Relaxed structures from a DFT study of a Si vacancy near the interface of Hf0.5Zr0.5O2/SiO2 on Si(001)

They can include metastable forms and reference structures, such as a clean host or a free molecule. Learned potentials proposed many of the starting structures, and made any amorphous part.

A periodic cell (H4Hf17O130Si121Zr16, charge -4), relaxed in r2SCAN:
288
Lattice="10.8885 0 0 0 10.8885 0 1.0861 -0.355 38.0228" pbc="T T T"
O 2.869 2.705 0.14
O 8.335 8.085 0.198
Si 4.044 3.833 0.305
Si 9.476 9.245 0.282
Si 1.608 1.708 0.434
Si 2.024 7.032 0.396
Si 7.218 6.947 0.52
Si 4.127 9.365 0.469
Si 7.519 1.776 0.597
Si 9.192 3.546 0.64
Si 2.837 0.03 1.645
Si 0.258 8.124 1.563
Si 8.495 -0.007 1.734
Si 5.684 2.759 1.676
Si 3.038 5.438 1.741
Si 8.319 5.358 1.822
Si 5.654 8.162 1.78
Si 0.118 2.729 1.877
Si 4.284 1.356 3.01
Si 9.8 6.769 3.025
Si 1.542 9.503 3.033
Si 1.575 4.127 3.101
Si 7.054 9.544 3.083
Si 9.794 1.264 3.223
Si 6.939 4.076 3.189
Si 4.355 6.771 3.163
Si 5.643 -0.002 4.416
Si 2.941 2.711 4.41
Si 8.422 8.135 4.402
Si 2.924 8.158 4.416
Si 8.357 2.673 4.466
Si 0.226 5.461 4.47
Si 0.268 10.807 4.524
Si 5.659 5.435 4.566
Si 1.617 1.342 5.825
Si 6.994 1.329 5.825
Si 4.272 4.045 5.841
Si 9.741 4.063 5.809
Si 1.585 6.811 5.822
Si 7.074 6.803 5.841
Si 4.299 9.508 5.801
Si 9.749 9.467 5.835
Si 2.965 -0.013 7.197
Si 8.368 -0.046 7.162
Si 0.227 2.704 7.168
Si 5.647 2.69 7.19
Si 2.933 5.434 7.175
Si 8.401 5.416 7.211
Si 0.218 8.125 7.203
Si 5.678 8.153 7.179
Si 9.716 1.343 8.512
Si 1.593 4.075 8.54
Si 4.322 6.763 8.546
Si 1.583 9.497 8.542
Si 4.32 1.334 8.586
Si 7.005 4.048 8.557
Si 9.761 6.777 8.59
Si 7.037 9.495 8.57
Si 5.714 -0.011 9.936
Si 11.061 -0.037 9.858
Si 8.348 2.67 9.916
Si 2.976 2.751 9.919
Si 5.649 5.391 9.949
Si 11.128 5.407 9.924
Si 2.974 8.144 9.897
Si 8.366 8.11 9.963
Si 1.553 1.343 11.144
Si 9.699 4.077 11.231
Si 7.047 6.68 11.343
Si 1.622 6.786 11.268
Si 4.373 9.477 11.264
Si 9.703 9.543 11.299
Si 6.979 1.369 11.375
Si 4.381 4.002 11.399
Si 2.978 0.051 12.463
Si 11.013 2.617 12.499
Si 11.132 8.188 12.573
Si 8.339 -0.01 12.749
Si 8.319 5.243 12.747
Si 2.988 5.451 12.669
Si 5.712 8.087 12.687
Si 5.875 2.827 12.889
Si 1.463 4.033 13.768
Si 9.71 6.849 13.83
Si 1.629 9.611 13.794
Si 4.312 1.335 13.915
Si 9.55 1.546 14.058
Si 4.414 6.713 14.13
Si 6.998 9.468 14.175
Si 8.106 3.647 15.021
Si 10.812 5.239 15.049
Si 2.62 2.506 15.067
Si 0.448 0.267 15.203
Si 3.298 8.691 15.236
Si 5.069 10.386 15.233
Si 6.243 5.41 15.388
Si 8.272 7.84 15.441
O 1.549 1.398 15.636
O 9.545 4.33 15.625
O 7.142 6.729 15.814
H 0.722 5.816 16.157
O 7.715 2.674 16.367
O 3.067 3.316 16.419
H 5.344 -0.111 16.649
O 11.193 10.283 16.606
O 2.494 8.655 16.714
O 5.335 5.194 16.758
O 8.961 8.141 16.927
Si 1.294 9.388 17.547
Si 2.55 3.411 17.942
Si 7.752 2.767 17.972
O 1.006 3.965 18.016
O 10.007 5.943 18.01
Si 5.271 4.642 18.25
Si 9.795 7.54 18.184
O 11.24 8.271 18.256
O 9.172 3.471 18.427
O 6.357 3.459 18.455
O 2.665 1.949 18.607
O 3.72 4.314 18.648
Si 10.445 4.488 18.59
O 7.614 1.349 18.742
O 1.992 10.287 18.709
O 5.825 5.709 19.354
Si 2.076 0.787 19.546
O 8.998 7.776 19.615
O 11.448 1.27 19.904
O 6.667 10.071 19.917
Si 7.545 0.55 20.146
O 10.698 4.707 20.172
O 9.123 0.24 20.455
Si 6.365 5.25 20.819
O 2.937 0.628 20.898
Si 10.374 1.036 21.061
O 7.826 4.614 21.057
Si 9.21 8.031 21.208
Hf 6.009 8.826 21.278
O 7.048 1.269 21.507
O 5.306 4.188 21.476
O 10.415 8.971 21.532
O 6.375 6.706 21.556
O 3.284 5.773 21.721
Zr 9.723 4.495 21.813
O 10.027 2.431 21.881
O 4.157 8.257 21.902
O 7.877 8.63 22.023
O 9.348 6.635 22.084
O 2.865 3.179 22.208
O 1.563 7.687 22.174
Si 3.922 4.384 22.255
O 11.005 0.298 22.362
Si 3.038 7.205 22.412
O 5.457 10.284 22.527
Hf 3.177 1.079 22.824
O 11.304 4.818 23.149
Zr 0.697 9.245 23.125
O 2.577 9.991 23.266
Hf 6.613 0.901 23.449
Zr 7.589 6.67 23.368
O 4.965 1.994 23.515
O 1.587 1.839 23.756
O 3.866 4.606 23.914
O 6.454 5.042 23.869
Hf 10.435 1.578 23.959
O 8.415 2 23.96
O 8.855 4.898 23.955
O 3.352 7.225 24.077
O 5.892 7.642 24.102
Zr 4.45 9.252 24.142
Hf 1.862 3.849 24.201
O 11.476 7.862 24.697
O 10.637 -0.22 24.78
Zr 10.438 6.042 24.762
O 8.742 7.493 24.825
O 6.291 10.203 24.843
O 3.757 0.349 24.997
Zr 7.48 3.625 25.053
Hf 5.046 5.972 25.057
O 10.978 3.122 25.274
O 6.59 1.715 25.52
O 1.401 5.514 25.477
Zr 4.511 2.204 25.747
O 2.665 3.075 25.958
O 5.583 4.096 26.043
Hf 2.149 7.362 26.062
O 3.732 8.779 26.062
O 6.709 6.333 26.372
O 3.749 6.088 26.572
O 8.641 9.77 26.56
Zr 6.809 -0.208 26.746
O 9.806 6.035 26.654
Hf 8.307 7.623 26.828
Hf 10.537 10.473 26.82
O 1.454 0.829 26.929
O 8.012 3.777 26.944
O 1.258 9.152 26.913
Zr 3.066 10.537 26.912
O 9.941 1.509 27.08
Hf 0.926 2.766 27.17
O 4.805 0.809 27.395
O 6.538 8.839 27.619
Zr 6.485 4.927 27.941
O 1.851 6.893 28.093
O 9.954 7.957 28.112
O 7.343 1.141 28.197
O 10.389 3.955 28.255
Hf 8.881 2.531 28.425
O 2.21 3.814 28.388
Zr 3.39 5.504 28.565
O 8.035 6.193 28.603
O 4.83 3.818 28.656
Hf 9.964 5.895 28.8
O 5.215 6.485 28.912
O 2.77 9.709 28.935
O 10.609 10.372 28.931
Zr 0.83 8.541 29.035
Zr 5.6 1.872 29.155
O 0.901 1.905 29.45
O 7.283 3.471 29.439
Hf 5.789 8.383 29.444
O 5.42 10.498 29.751
O 3.704 1.508 29.888
Hf 2.369 2.994 30.243
O 11.054 6.965 30.212
O 9.237 1.891 30.341
O 2.844 5.162 30.463
O 7.391 8.23 30.459
Hf 3.598 10.382 30.563
Zr 10.885 0.52 30.651
O 9.543 4.67 30.82
O 4.417 8.489 30.974
O 0.912 9.385 30.978
O 5.846 2.53 31.313
Zr 7.895 3.25 31.448
O 1.992 0.872 31.679
O 1.052 3.678 31.731
Si 10.577 4.5 32.035
Si 7.717 8.439 32.021
O 3.513 3.393 32.126
O 7.095 4.977 32.16
Hf 11.167 7.878 32.206
O 9.176 7.883 32.303
O 9.89 0.146 32.394
O 2.388 7.238 32.355
O 7.473 9.989 32.396
Zr 2.504 5.189 32.538
Si 4.846 2.625 32.585
O 7.801 1.74 32.74
O 11.221 5.82 32.703
O 3.238 9.861 32.789
O 6.521 7.631 32.862
Si 8.412 0.28 33.019
O 4.282 1.151 33.001
O 4.751 5.976 33.04
Hf 4.064 7.975 33.015
Si 2.776 0.498 33.069
O 9.788 3.6 33.171
Si 6.396 5.976 33.183
O 5.435 3.347 33.935
O 11.199 8.725 34.019
O 1.944 0.796 34.392
O 2.453 5.228 34.516
O 8.259 0.083 34.644
O 7.203 5.856 34.602
Si 10.001 3.449 34.821
O 3.434 7.648 34.901
O 11.524 2.889 35.176
O 9.272 7.471 35.344
O 8.81 2.518 35.36
O 3.494 2.557 35.427
O 9.651 4.92 35.387
Si 1.971 1.956 35.536
Si 5.12 2.82 35.461
Si 2.469 6.486 35.532
Si 10.77 8.149 35.452
O 6.21 1.595 35.607
Si 8.498 6.067 35.575
Si 7.821 1.259 35.661
O 11.844 6.998 35.825
O 5.446 3.812 36.718
O 10.816 9.224 36.703
O 1.888 1.253 36.995
O 2.895 5.91 36.995
O 7.875 5.995 37.074
O 8.157 0.79 37.159
H 10.758 3.612 37.329
H 5.867 9.586 37.283
O 4.135 7.878 37.989

A periodic cell (H4Hf17O130Si121Zr16, charge -3, net moment 1 μB), relaxed in r2SCAN:
288
Lattice="10.8885 0 0 0 10.8885 0 1.0861 -0.355 38.0228" pbc="T T T"
O 2.889 2.66 0.138
O 8.36 8.033 0.203
Si 4.06 3.792 0.326
Si 9.491 9.202 0.304
Si 1.626 1.67 0.446
Si 2.041 6.998 0.41
Si 7.234 6.906 0.541
Si 4.146 9.325 0.492
Si 7.535 1.736 0.615
Si 9.204 3.502 0.665
Si 0.275 8.081 1.582
Si 2.851 -0.012 1.663
Si 5.699 2.714 1.692
Si 8.506 10.836 1.748
Si 8.327 5.311 1.847
Si 3.051 5.396 1.752
Si 5.671 8.118 1.802
Si 0.136 2.683 1.893
Si 4.302 1.31 3.028
Si 9.818 6.719 3.043
Si 1.594 4.081 3.115
Si 1.56 9.458 3.052
Si 7.074 9.496 3.104
Si 9.813 1.212 3.237
Si 6.949 4.02 3.215
Si 4.367 6.726 3.18
Si 2.959 2.666 4.422
Si 2.938 8.11 4.43
Si 8.44 8.083 4.415
Si 5.663 10.837 4.432
Si 8.374 2.614 4.478
Si 0.247 5.411 4.485
Si 0.284 10.755 4.538
Si 5.666 5.386 4.579
Si 1.636 1.295 5.832
Si 7.021 1.264 5.849
Si 9.758 4.007 5.814
Si 7.09 6.748 5.848
Si 1.605 6.759 5.843
Si 4.317 9.456 5.814
Si 4.285 3.995 5.861
Si 9.769 9.409 5.85
Si 2.983 -0.06 7.196
Si 0.239 2.647 7.171
Si 5.678 2.643 7.188
Si 2.948 5.383 7.201
Si 8.42 5.36 7.208
Si 0.23 8.067 7.219
Si 5.696 8.094 7.183
Si 8.388 10.76 7.191
Si 9.742 1.277 8.521
Si 1.603 9.447 8.538
Si 4.351 1.29 8.572
Si 1.583 4.026 8.553
Si 7.043 3.989 8.561
Si 4.354 6.713 8.565
Si 9.76 6.718 8.605
Si 7.059 9.393 8.602
Si 5.74 -0.068 9.913
Si 8.376 2.601 9.92
Si 3.001 2.709 9.89
Si 11.111 5.356 9.948
Si 2.99 8.101 9.889
Si 11.085 10.784 9.868
Si 5.701 5.332 9.954
Si 8.373 7.995 10.035
Si 1.626 1.273 11.11
Si 1.615 6.757 11.249
Si 4.402 9.436 11.236
Si 9.718 3.974 11.28
Si 9.717 9.471 11.313
Si 6.993 1.311 11.36
Si 4.403 3.963 11.357
Si 7.055 6.536 11.48
Si 3.044 0.022 12.457
Si 11.14 2.567 12.463
Si 3.026 5.448 12.595
Si 11.138 8.129 12.605
Si 8.341 -0.08 12.738
Si 5.715 8.075 12.676
Si 5.893 2.811 12.83
Si 8.396 5.048 12.952
Si 1.597 4.003 13.719
Si 1.629 9.626 13.768
Si 4.38 1.323 13.913
Si 9.786 6.755 13.932
Si 9.735 1.386 13.97
Si 4.199 6.925 14.067
Si 6.999 9.411 14.183
Si 8.766 3.344 14.945
Si 2.71 2.495 15.074
Si 11.098 5.24 15.089
Si 0.543 0.251 15.193
Si 3.239 8.801 15.244
Si 5.098 10.382 15.248
Si 5.734 5.716 15.395
Si 8.232 7.742 15.425
O 1.623 1.395 15.637
O 9.991 4.152 15.718
O 7.111 6.569 15.686
O 7.853 2.8 16.226
H 1.036 5.835 16.168
O 3.115 3.33 16.431
O 11.19 10.311 16.602
H 5.392 -0.111 16.659
O 2.469 8.678 16.732
O 5.026 5.627 16.88
O 8.837 8.077 16.939
Si 1.261 9.401 17.558
Si 7.739 2.888 17.851
Si 2.561 3.398 17.947
O 10.037 5.949 17.936
O 1.018 3.949 18.023
O 6.337 3.663 18.1
Si 5.187 4.79 18.234
Si 9.75 7.527 18.164
O 11.171 8.296 18.227
O 9.154 3.517 18.391
O 2.672 1.922 18.578
Si 10.455 4.504 18.553
O 7.478 1.518 18.694
O 3.703 4.298 18.7
O 1.942 10.281 18.742
O 5.802 5.735 19.399
Si 2.06 0.797 19.545
O 8.966 7.741 19.604
O 11.454 1.327 19.914
O 6.643 10.169 19.884
Si 7.492 0.674 20.089
O 10.672 4.751 20.136
O 9.083 0.381 20.348
O 2.932 0.646 20.892
Si 6.358 5.295 20.855
Si 10.339 1.105 21.034
O 7.82 4.657 21.056
Si 9.204 8.064 21.183
Hf 6.016 8.896 21.242
O 7.015 1.35 21.483
O 5.31 4.217 21.502
O 10.419 9.006 21.458
O 6.375 6.76 21.572
O 3.295 5.818 21.705
Zr 9.726 4.553 21.797
O 10.018 2.496 21.872
O 4.174 8.304 21.914
O 7.876 8.694 21.986
O 9.343 6.691 22.093
O 1.571 7.734 22.144
O 2.851 3.222 22.195
Si 3.912 4.423 22.25
O 10.914 0.326 22.341
Si 3.043 7.249 22.397
O 5.458 10.33 22.514
Hf 3.155 1.115 22.805
O 11.299 4.877 23.137
Zr 0.68 9.281 23.087
O 2.555 10.031 23.249
Hf 6.599 0.957 23.431
Zr 7.586 6.72 23.377
O 4.932 2.024 23.51
O 1.56 1.874 23.719
Hf 10.414 1.61 23.949
O 8.399 2.045 23.943
O 3.851 4.646 23.907
O 6.457 5.084 23.861
O 8.852 4.948 23.956
O 3.349 7.264 24.065
O 5.889 7.68 24.128
Zr 4.453 9.278 24.119
Hf 1.841 3.89 24.184
O 11.479 7.906 24.67
O 10.629 -0.184 24.772
Zr 10.433 6.089 24.762
O 8.74 7.543 24.833
O 6.284 10.25 24.828
O 3.744 0.377 24.98
Hf 5.043 5.996 25.048
Zr 7.483 3.668 25.058
O 10.968 3.156 25.262
O 6.585 1.755 25.502
O 1.399 5.558 25.468
Zr 4.494 2.226 25.727
O 2.649 3.112 25.927
O 5.587 4.115 26.024
Hf 2.153 7.409 26.038
O 3.726 8.836 26.037
O 6.717 6.348 26.372
O 3.755 6.125 26.562
O 8.64 9.802 26.571
Zr 6.813 -0.163 26.733
O 9.802 6.067 26.654
Hf 8.307 7.659 26.837
Hf 10.541 10.502 26.814
O 1.448 0.857 26.914
O 1.259 9.177 26.908
Zr 3.072 10.589 26.919
O 8.007 3.798 26.956
O 9.936 1.538 27.081
Hf 0.922 2.793 27.158
O 4.844 0.835 27.381
O 6.522 8.876 27.608
Zr 6.493 4.961 27.939
O 1.868 6.917 28.082
O 9.951 7.977 28.122
O 7.329 1.183 28.206
O 10.399 3.983 28.252
Hf 8.893 2.558 28.443
O 2.237 3.814 28.375
O 4.889 3.721 28.549
Zr 3.354 5.526 28.543
O 8.032 6.214 28.61
Hf 9.964 5.919 28.809
O 5.208 6.465 28.904
O 2.786 9.736 28.925
O 10.619 10.391 28.924
Zr 0.834 8.565 29.035
Zr 5.627 1.893 29.223
O 0.906 1.923 29.444
Hf 5.781 8.391 29.438
O 7.301 3.498 29.465
O 5.43 10.514 29.762
O 3.723 1.52 29.898
Hf 2.374 2.998 30.249
O 11.079 6.973 30.2
O 9.251 1.902 30.343
O 2.895 5.145 30.443
O 7.379 8.231 30.451
Hf 3.602 10.388 30.573
Zr 10.896 0.529 30.655
O 9.559 4.685 30.826
O 4.419 8.495 30.962
O 0.925 9.396 30.973
O 5.856 2.517 31.32
Zr 7.925 3.264 31.476
O 1.997 0.884 31.676
O 1.07 3.7 31.728
Si 10.593 4.515 32.045
Si 7.722 8.439 32.013
O 3.529 3.394 32.126
O 7.095 4.975 32.168
Hf 11.179 7.889 32.218
O 2.405 7.239 32.343
O 9.186 7.886 32.272
O 9.899 0.143 32.386
O 7.483 9.99 32.383
Zr 2.529 5.196 32.548
Si 4.853 2.618 32.6
O 7.815 1.736 32.736
O 11.237 5.835 32.708
O 3.23 9.859 32.779
O 6.53 7.631 32.86
Si 8.421 0.275 33.021
O 4.286 1.14 32.989
O 4.758 5.98 33.039
Hf 4.072 7.98 33.026
Si 2.775 0.498 33.072
O 9.803 3.601 33.169
Si 6.404 5.978 33.195
O 5.446 3.333 33.945
O 11.195 8.719 34.027
O 1.946 0.789 34.393
O 2.473 5.22 34.511
O 8.27 0.07 34.64
O 7.206 5.855 34.61
Si 10.014 3.437 34.83
O 3.438 7.639 34.896
O 11.539 2.882 35.178
O 8.822 2.499 35.35
O 9.275 7.457 35.346
O 3.506 2.54 35.425
O 9.655 4.908 35.386
Si 1.982 1.942 35.55
Si 5.133 2.8 35.478
Si 2.478 6.474 35.54
Si 10.772 8.133 35.465
O 6.225 1.574 35.604
Si 8.503 6.054 35.591
Si 7.836 1.24 35.671
O 11.849 6.975 35.807
O 5.462 3.784 36.735
O 10.83 9.193 36.722
O 1.903 1.23 37.001
O 2.902 5.894 36.995
O 7.884 5.967 37.087
O 8.177 0.77 37.163
H 5.892 9.55 37.31
H 10.762 3.573 37.351
O 4.158 7.839 37.998

A periodic cell (H4Hf17O130Si121Zr16, charge -2), relaxed in r2SCAN:
288
Lattice="10.8885 0 0 0 10.8885 0 1.0861 -0.355 38.0228" pbc="T T T"
O 2.843 2.686 0.109
O 8.31 8.068 0.17
Si 4.017 3.814 0.301
Si 9.447 9.23 0.279
Si 1.582 1.692 0.417
Si 1.991 7.012 0.395
Si 4.093 9.345 0.443
Si 7.191 6.934 0.505
Si 7.49 1.756 0.585
Si 9.162 3.53 0.618
Si 2.807 0.008 1.627
Si 0.223 8.103 1.558
Si 5.65 2.732 1.666
Si 3.005 5.414 1.734
Si 8.458 10.858 1.727
Si 8.289 5.34 1.805
Si 5.62 8.144 1.76
Si 0.088 2.712 1.858
Si 4.25 1.329 2.998
Si 9.764 6.744 3.015
Si 1.512 9.483 3.018
Si 1.54 4.102 3.09
Si 4.328 6.747 3.146
Si 7.017 9.519 3.071
Si 9.767 1.241 3.204
Si 6.909 4.053 3.171
Si 5.606 -0.029 4.407
Si 2.906 2.684 4.404
Si 2.893 8.131 4.405
Si 8.383 8.109 4.398
Si 8.326 2.647 4.455
Si 0.186 5.431 4.46
Si 0.232 10.781 4.516
Si 5.627 5.407 4.558
Si 1.581 1.314 5.818
Si 6.962 1.302 5.808
Si 4.235 4.019 5.832
Si 9.7 4.03 5.798
Si 1.548 6.781 5.802
Si 7.037 6.775 5.837
Si 9.714 9.439 5.826
Si 4.264 9.48 5.789
Si 2.928 -0.048 7.187
Si 5.615 2.66 7.174
Si 11.07 2.671 7.16
Si 2.888 5.409 7.162
Si 8.358 5.376 7.202
Si 5.638 8.128 7.173
Si 11.071 8.088 7.189
Si 8.332 10.817 7.151
Si 9.677 1.308 8.509
Si 1.54 4.048 8.519
Si 4.271 6.741 8.531
Si 1.549 9.455 8.528
Si 4.294 1.3 8.562
Si 6.956 4.016 8.553
Si 9.728 6.728 8.567
Si 7.001 9.475 8.554
Si 11.022 10.795 9.84
Si 5.682 -0.034 9.93
Si 8.307 2.639 9.907
Si 2.933 2.716 9.864
Si 5.579 5.361 9.927
Si 11.086 5.372 9.925
Si 2.932 8.114 9.902
Si 8.325 8.06 9.913
Si 1.552 1.281 11.085
Si 9.647 4.043 11.228
Si 6.991 6.662 11.286
Si 1.579 6.754 11.277
Si 9.679 9.444 11.26
Si 4.343 9.451 11.261
Si 6.939 1.355 11.374
Si 4.28 3.976 11.36
Si 11.036 2.569 12.408
Si 2.964 0.034 12.454
Si 11.095 8.131 12.605
Si 8.237 5.253 12.697
Si 2.915 5.409 12.692
Si 5.673 8.041 12.671
Si 8.284 10.748 12.658
Si 5.788 2.865 12.825
Si 1.345 3.997 13.776
Si 1.64 9.56 13.779
Si 9.643 1.319 13.872
Si 4.268 1.358 13.907
Si 9.654 6.788 13.853
Si 4.402 6.653 14.13
Si 6.961 9.424 14.156
O 8.511 2.413 14.361
Si 10.475 4.976 15.022
Si 2.558 2.512 15.076
Si 8.232 3.856 15.129
Si 0.488 0.196 15.196
Si 3.308 8.647 15.22
Si 5.04 10.38 15.197
Si 6.246 5.395 15.368
Si 8.24 7.82 15.45
O 1.523 1.378 15.671
O 7.094 6.732 15.857
H 11.196 5.392 16.245
O 3.005 3.364 16.414
H 5.33 -0.137 16.618
O 8.024 3.114 16.643
O 11.196 10.235 16.611
O 2.506 8.618 16.712
O 5.419 5.052 16.769
O 8.944 8.122 16.946
Si 1.31 9.35 17.537
Si 2.606 3.425 17.965
O 9.987 5.953 18.114
Si 7.914 2.938 18.209
O 1.101 4.036 18.19
Si 9.789 7.562 18.204
Si 5.346 4.656 18.299
O 11.249 8.256 18.278
O 2.7 1.933 18.572
O 6.49 3.569 18.703
O 3.81 4.266 18.685
O 2.003 10.264 18.702
O 7.723 1.437 18.8
O 9.334 3.522 18.83
Si 10.578 4.598 18.779
O 5.806 5.82 19.363
Si 2.084 0.78 19.491
O 9.005 7.844 19.65
O 0.576 1.285 19.87
O 6.694 10.156 19.943
Si 7.583 0.623 20.183
O 10.882 4.958 20.329
O 9.138 0.283 20.564
Si 6.366 5.327 20.812
O 2.942 0.638 20.861
Si 10.428 1.086 21.061
O 7.84 4.735 21.11
Si 9.224 8.094 21.233
Hf 6.027 8.881 21.261
O 7.045 1.349 21.535
O 5.321 4.25 21.479
O 6.357 6.775 21.576
O 10.408 9.05 21.594
O 3.288 5.833 21.71
Zr 9.745 4.554 21.817
O 10.086 2.487 21.888
O 4.184 8.318 21.965
O 7.872 8.68 22.042
O 9.379 6.709 22.132
O 2.867 3.223 22.174
Si 3.918 4.433 22.22
O 1.584 7.757 22.189
O 11.124 0.374 22.354
Si 3.051 7.254 22.419
O 5.465 10.337 22.547
Hf 3.144 1.117 22.749
Zr 0.722 9.303 23.142
O 11.322 4.867 23.188
O 2.62 10.049 23.303
Hf 6.613 0.953 23.45
Zr 7.606 6.706 23.351
O 4.905 1.991 23.548
O 1.631 1.898 23.778
Hf 10.469 1.626 23.949
O 3.873 4.64 23.89
O 6.487 5.073 23.869
O 8.44 2.042 23.97
O 8.885 4.941 23.959
O 3.366 7.252 24.092
O 5.906 7.673 24.14
Zr 4.487 9.271 24.133
Hf 1.874 3.903 24.209
O 11.504 7.905 24.719
O 10.646 -0.178 24.772
Zr 10.454 6.098 24.766
O 8.745 7.526 24.839
O 6.299 10.245 24.854
Hf 5.061 5.988 25.033
O 3.752 0.383 25.112
Zr 7.543 3.676 25.055
O 11.007 3.135 25.294
O 6.602 1.756 25.511
O 1.414 5.541 25.509
Zr 4.557 2.262 25.727
O 2.722 3.082 25.952
O 5.612 4.085 25.99
Hf 2.18 7.382 26.056
O 3.741 8.825 26.067
O 6.728 6.33 26.378
O 3.788 6.097 26.566
O 8.658 9.798 26.568
Zr 6.858 -0.184 26.743
O 9.803 6.047 26.654
Hf 8.323 7.635 26.832
Hf 10.562 10.494 26.818
O 1.487 0.838 26.907
O 1.296 9.176 26.924
O 8.02 3.794 26.966
Zr 3.063 10.529 26.956
O 9.956 1.517 27.101
Hf 0.945 2.774 27.187
O 4.755 0.952 27.383
O 6.528 8.874 27.599
Zr 6.513 4.969 27.945
O 1.911 6.925 28.099
O 9.974 7.966 28.107
O 7.307 1.186 28.202
O 10.409 3.967 28.255
Hf 8.9 2.549 28.448
O 2.248 3.812 28.383
O 4.909 3.723 28.52
Zr 3.375 5.517 28.555
O 8.042 6.213 28.614
Hf 9.972 5.902 28.815
O 5.225 6.464 28.912
O 10.628 10.38 28.917
Zr 0.837 8.553 29.049
O 2.796 9.746 28.953
Zr 5.624 1.919 29.243
O 0.914 1.909 29.42
Hf 5.784 8.391 29.437
O 7.306 3.495 29.466
O 5.432 10.526 29.719
O 3.734 1.538 29.931
O 11.087 6.959 30.194
O 9.258 1.903 30.341
Hf 2.361 2.994 30.263
O 2.912 5.13 30.447
O 7.386 8.233 30.435
Hf 3.63 10.404 30.593
Zr 10.893 0.522 30.656
O 9.551 4.699 30.803
O 4.439 8.516 30.967
O 0.899 9.391 30.974
O 5.843 2.54 31.317
Zr 7.922 3.273 31.482
O 1.981 0.886 31.665
O 1.049 3.706 31.716
Si 10.577 4.527 32.03
Si 7.713 8.435 32.004
O 3.499 3.386 32.14
O 7.077 4.984 32.141
Hf 11.166 7.89 32.226
O 2.398 7.243 32.329
O 9.175 7.876 32.265
O 9.886 0.142 32.376
O 7.471 9.986 32.365
Si 4.834 2.621 32.596
Zr 2.516 5.2 32.551
O 7.795 1.729 32.712
O 11.224 5.838 32.705
O 6.513 7.631 32.841
O 3.212 9.859 32.769
Si 8.405 0.271 33.007
O 4.277 1.129 32.96
O 4.738 5.981 33.027
Hf 4.059 7.981 33.032
Si 2.757 0.499 33.064
O 9.764 3.613 33.137
Si 6.385 5.979 33.175
O 5.432 3.339 33.932
O 11.181 8.738 34.015
O 1.922 0.793 34.376
O 2.448 5.228 34.505
O 8.243 0.073 34.622
O 7.189 5.854 34.584
Si 9.982 3.446 34.804
O 3.417 7.641 34.889
O 11.509 2.892 35.134
O 8.786 2.511 35.315
O 9.254 7.469 35.314
O 3.478 2.548 35.391
O 9.634 4.919 35.355
Si 1.951 1.957 35.523
Si 5.105 2.809 35.464
Si 2.449 6.481 35.536
Si 10.746 8.15 35.452
Si 7.804 1.249 35.645
O 6.193 1.58 35.587
Si 8.482 6.065 35.564
O 11.823 6.993 35.793
O 5.429 3.801 36.711
O 10.797 9.218 36.697
O 1.858 1.254 36.973
O 2.864 5.891 36.985
O 8.153 0.782 37.134
O 7.855 5.981 37.052
H 5.828 9.559 37.25
H 10.713 3.577 37.295
O 4.098 7.857 37.971
